First-principles data

* antiperovskite Sc3InN (Pm-3m), (111) surface: r²SCAN+rVV10 surface energy per unit area 2.00 J/m2
* Ca<sub>2</sub>ZnO<sub>3</sub> (#36), (001) face: r2SCAN meta-GGA (remark: may be polar) surface energy per unit area 0.77 J/m2
* CsCdAuS<sub>2</sub> (#67), (010) face: r2SCAN meta-GGA surface energy per unit area 0.24 J/m2
* ScReAl (#63), (011) face: r2SCAN meta-GGA surface energy per unit area 2.06 J/m2
* WMo (#65), (113) face: r2SCAN meta-GGA surface energy per unit area 3.42 J/m2
* MgTi<sub>2</sub>N<sub>3</sub> (#62), (203) face: r2SCAN meta-GGA surface energy per unit area 1.31 J/m2
* Hf<sub>4</sub>Al<sub>3</sub> (#191), (21-30) face: r2SCAN meta-GGA surface energy per unit area 2.20 J/m2
* Tl3ScSe3 (P21/m), (201) surface: r2SCAN meta-GGA surface energy per unit area 0.14 J/m2